We ran r²SCAN on Co2AlGe2 (P-3m1) and found that its formation energy is -0.17 eV/atom.

When In4Ga3O9(AsO4) (R-3) is calculated with r²SCAN+rVV10, the formation energy is -1.85 eV/atom.

We ran r²SCAN+rVV10 on Li6Ca2Rh6As7 (P-6) and found that its formation energy is -0.75 eV/atom.

We ran r²SCAN on Ba3GeO5 (P4/mmm) and found that its formation energy is -2.60 eV/atom.

When NiSn (P2_13) (non-spin-polarized) is calculated with r²SCAN, the formation energy is 0.05 eV/atom. Experimentally, NiSn (phase not stated) has a formation enthalpy of -62.7 kJ/mol (298 K).

When KBaPtInTe4 (I4/mcm) is calculated with r²SCANh, the formation energy is -1.03 eV/atom.

When Lu2ZrN3 (P6_3/mmc) is calculated with r²SCAN, the formation energy is -2.00 eV/atom.

When RbSc3Zr2N6 (P-3m1) is calculated with r²SCAN, the formation energy is -1.83 eV/atom.

When Ir7As5Te3Se8 (R3) is calculated with r²SCAN+rVV10, the formation energy is -0.50 eV/atom.

When Nb2Pt6B (I4/mcm) is calculated with r²SCAN+rVV10, the formation energy is -0.35 eV/atom.

We ran r²SCAN on ZnZr6N3 (P2_1/m) and found that its formation energy is -1.24 eV/atom.

When NaNiVO4 (Imma) is calculated with r²SCAN, the formation energy is -2.10 eV/atom.